First-principles data

## ZnPbHg$_6$Te$_8$ (space group #6)
DFT (PBEsol) results
volume: 34.9 Å³ per atom

## Ca$_8$Pd$_5$AuZn$_2$ (space group #42), 50% unlike-species pairs, Fmm2 ordering
r²SCAN+SOC results
remark: doubtful: it includes the strain energy of another functional's geometry
E$_{form}$: -0.61 eV atom⁻¹

## Mn$_2$FeCoNi$_2$ (space group #156)
SOGGA results
electronic density of states near the Fermi level (within about 0.2 eV): 1.455 states/eV per atom
spin polarisation near the Fermi level: -23.26 %
maximum local spin moment: 3.079 μ_B

## Ni$_2$Cu$_3$ (space group #71)
r2SCAN meta-GGA results
magnetic moment: 0.18 μB/atom

## AuInGeSe2S2 (space group C2), -1.6% uniaxial strain along [100]
r2SCAN meta-GGA results
volume: 24.4 Å³ per atom

## SrPd$_2$Si$_2$ (space group #129)
r2SCAN meta-GGA results
volume: 18.5 Å³ per atom

## PdIn$_5$ (space group #123), under uniaxial strain of +1.5% in the [110] direction
PET-OMat-S (machine-learned potential) results
volume: 27.0 Å³ per atom

## NbWPt$_6$ (space group #123)
DFT-LDA results
remark: doubtful: it includes the strain energy of another functional's geometry
E$_{form}$: -0.30 eV atom⁻¹

## CdGeGa2O5 (space group P3m1)
DFT-LDA results
remark: doubtful: it includes the strain energy of another functional's geometry
E$_{form}$: -1.53 eV atom⁻¹

## Hf$_5$C$_4$O (space group #166)
rev-vdW-DF2 results
theoretical bandgap energy: 0.00 eV

## In$_5$GaN$_3$As$_3$ (space group #156)
r2SCAN meta-GGA results
theoretical bandgap energy: 0.00 eV

## Fe6BGe2 (space group P-62m)
r2SCAN meta-GGA results
E$_{form}$: -0.10 eV atom⁻¹

## Zr5Si2C3 (space group R-3m)
PET-MAD-S 1.6 (machine-learned potential) results
E$_{form}$: -0.91 eV atom⁻¹

## LaNiO$_6$Cl (space group #149)
PBEsol+SOC results
remark: not the ground state
magnetic moment: 0.22 μB/atom

## Fe7Pd2 (space group P-3m1), on the lattice of Fe7Co2
DFT (PBEsol) results
electronic density of states near the Fermi level (within about 0.2 eV): 1.229 states/eV per atom
spin polarisation near the Fermi level: -30.51 %
maximum local spin moment: 2.578 μ_B
MAE (positive for easy axis): -0.068 meV/atom
E$_{MCA}$/V (easy axis positive): -0.987 MJ/m³
orbital contribution to the magnetic moment of the most magnetic element: 0.041 μ_B

## V$_3$Se$_4$Te$_2$ (space group #156)
r²SCAN+D3(BJ) results
magnetic moment: 0.34 μB/atom